Pb2Hf2N3F3 (Pmmm), P = 12 GPa by PET-OMat-S (machine-learned potential) → V/N 13.9 A^3/atom
Na4AgF3Br2 (Immm), uniaxial strain ε = +2% along [010] by PET-MAD-S 1.6+D3(BJ) (machine-learned potential) → V/N 18.1 A^3/atom
Tm2Ni3Si4 (Cmce) by PBE → V/N 14.7 A^3/atom
LaFeSi (P4/nmm), P = 15 GPa by PBEsol → V/N 16.5 A^3/atom